Computed values

Crystal & System & Functional & Remark & Result \\
\hline
amorphous phase of InGaZnO4 (270 K/ps quench) & O atom (bonded to 1 In, 1 Ga and 1 Zn; 3.31 Å from the defect) at interstitial H (charge -1; as a hydroxyl; nearest metals Ga at 2.4 Å, In at 2.5 Å, Zn at 2.6 Å, In at 2.7 Å and Zn at 2.7 Å) & DFT (r2SCAN) & such values missed their lab check; a learned potential made the glass; it may ionize in a larger cell; metals trap two of the electrons, and in HSE06 such forms are almost never as stable as charge +1; includes a lasting rearrangement of the glass & ¹⁷O quadrupole coupling C_Q (eQV_zz/h) 5.23 MHz; asymmetry parameter of the nuclear quadrupole interaction 0.15 \\
amorphous In-Ga-Zn-O (In:Ga:Zn = 4:2:3) & O atom (bonded to 2 In and 1 Zn; 2.88 Å from the defect) at interstitial H (charge -1; as a hydroxyl; nearest metals Ga at 2.4 Å, Zn at 2.5 Å, Ga at 2.8 Å, Ga at 2.9 Å and In at 3.0 Å) & HSE06 on r2SCAN geometries & such values missed their lab check; a learned potential made the glass; it may ionize in a larger cell; metals trap two of the electrons, and in HSE06 such forms are almost never as stable as charge +1; includes a lasting rearrangement of the glass & ¹⁷O quadrupole coupling C_Q (eQV_zz/h) 6.07 MHz \\
amorphous In-Ga-Zn-O (In:Ga:Zn = 1:3:6) & O atom (bonded to 1 Ga and 3 Zn at 1.95 to 2.09 Å), non-defective cell, melt-quench realization 4 & DFT (r2SCAN) & such values missed their lab check; a learned potential made the glass & ¹⁷O quadrupole coupling C_Q (eQV_zz/h) 4.59 MHz; asymmetry parameter of the nuclear quadrupole interaction 0.21 \\
amorphous InGaO_x (In/Ga = 1/1) & O atom (bonded to 4 In; 2.88 Å from the defect) at an O vacancy holding one H (charge +1; as H on metal; the missing O was bonded to 3 In and 1 Ga; nearest metals Ga at 1.8 Å, In at 2.3 Å, In at 2.4 Å, Ga at 3.2 Å and In at 3.3 Å) & HSE06 on r2SCAN geometries & such values missed their lab check; a learned potential made the glass & ¹⁷O quadrupole coupling C_Q (eQV_zz/h) 2.97 MHz \\
amorphous In-Ga-Zn-O (In:Ga:Zn = 3:1:1) & O atom (neighbours Zn at 1.89 Å (which has 3 O), Zn at 1.97 Å (4 O), Zn at 2.04 Å (4 O), Zn at 2.12 Å (4 O); 3.14 Å from the defect) at an O vacancy (charge +2; the missing O was bonded to 1 In and 3 Zn; nearest metals Zn at 2.2 Å, Zn at 2.6 Å, In at 2.7 Å, Zn at 2.7 Å and Zn at 3.3 Å) & LAK on r2SCAN geometries & such values missed their lab check; a learned potential made the glass & ¹⁷O quadrupole coupling C_Q (eQV_zz/h) -1.23 MHz; asymmetry parameter of the nuclear quadrupole interaction 0.65 \\
amorphous In-Ga-Zn-O (In:Ga:Zn = 1:2:1) & O atom (bonded to 3 Ga; 2.49 Å from the defect) at interstitial H (charge -1; as a hydroxyl; nearest metals Ga at 2.5 Å, Ga at 2.6 Å, Ga at 2.9 Å, Ga at 3.0 Å and Zn at 3.2 Å) & LAK on r2SCAN geometries & such values missed their lab check; a learned potential made the glass; metals trap two of the electrons, and in HSE06 such forms are almost never as stable as charge +1 & ¹⁷O quadrupole coupling C_Q (eQV_zz/h) 4.80 MHz \\
amorphous In-Ga-Zn-O (In:Ga:Zn = 2:1:1) & O atom (bonded to 2 Ga and 2 Zn; 3.10 Å from the defect) at an O vacancy holding two H (charge +2; as one H on metal and a hydroxyl; the missing O was bonded to 2 Ga and 1 Zn; nearest metals Ga at 1.8 Å, Ga at 1.9 Å, Zn at 2.1 Å, Ga at 2.5 Å and Ga at 3.7 Å) & HSE06 on r2SCAN geometries & such values missed their lab check; a learned potential made the glass & ¹⁷O quadrupole coupling C_Q (eQV_zz/h) -3.35 MHz \\
amorphous In-Ga-Zn oxide (In:Ga:Zn = 1:1:2) & O atom (bonded to 2 Ga and 1 Zn at 1.80 to 2.07 Å), defect-free, quenched sample 2 & r2SCAN with semicore states & such values missed their lab check; a learned potential made the glass & ¹⁷O quadrupole coupling C_Q (eQV_zz/h) 4.64 MHz \\